gaseous MnH(CO)3, name: tricarbonylhydridomanganese by binary-encounter-Bethe (BEB) theory on G0W0 levels//ωB97X-D3(BJ) (remark: not checked against measurements; a ground state's spin is unsure) → total electron-impact ionization cross section Q<sub>ion</sub>(50 eV) 12.1 Å², total electron-impact ionization cross section Q<sub>ion</sub>(70 eV) 13.4 Å², total electron-impact ionization cross section Q<sub>ion</sub>(100 eV) 13.8 Å², total electron-impact ionization cross section Q<sub>ion</sub>(200 eV) 12.0 Å², total electron-impact ionization cross section Q<sub>ion</sub>(500 eV) 7.62 Å², total electron-impact ionization cross section Q<sub>ion</sub>(1000 eV) 4.79 Å²
gaseous ScCp, name: (cyclopentadienyl)scandium by binary-encounter-Bethe (BEB) theory on G0W0 levels//ωB97X-D3(BJ) (remark: not checked against measurements) → total electron-impact ionization cross section Q<sub>ion</sub>(50 eV) 17.0 Å², total electron-impact ionization cross section Q<sub>ion</sub>(70 eV) 17.3 Å², total electron-impact ionization cross section Q<sub>ion</sub>(100 eV) 16.4 Å², total electron-impact ionization cross section Q<sub>ion</sub>(200 eV) 12.7 Å², total electron-impact ionization cross section Q<sub>ion</sub>(500 eV) 7.36 Å², total electron-impact ionization cross section Q<sub>ion</sub>(1000 eV) 4.44 Å²
gaseous AsH2(NiPr2), name: (diisopropylamino)arsine by binary-encounter-Bethe (BEB) theory on Hartree-Fock orbitals with an ωB97M-V threshold (remark: not checked against measurements) → total electron-impact ionization cross section Q<sub>ion</sub>(50 eV) 21.4 Å², total electron-impact ionization cross section Q<sub>ion</sub>(70 eV) 22.6 Å², total electron-impact ionization cross section Q<sub>ion</sub>(100 eV) 21.9 Å², total electron-impact ionization cross section Q<sub>ion</sub>(200 eV) 17.2 Å², total electron-impact ionization cross section Q<sub>ion</sub>(500 eV) 9.96 Å², total electron-impact ionization cross section Q<sub>ion</sub>(1000 eV) 6.01 Å²
gaseous MgBr, name: magnesium monobromide by binary-encounter-Bethe (BEB) theory on G0W0 levels//ωB97X-D3(BJ) (remark: not checked against measurements) → total electron-impact ionization cross section Q<sub>ion</sub>(50 eV) 8.31 Å², total electron-impact ionization cross section Q<sub>ion</sub>(70 eV) 7.95 Å², total electron-impact ionization cross section Q<sub>ion</sub>(100 eV) 7.12 Å², total electron-impact ionization cross section Q<sub>ion</sub>(200 eV) 5.03 Å², total electron-impact ionization cross section Q<sub>ion</sub>(500 eV) 2.70 Å², total electron-impact ionization cross section Q<sub>ion</sub>(1000 eV) 1.58 Å²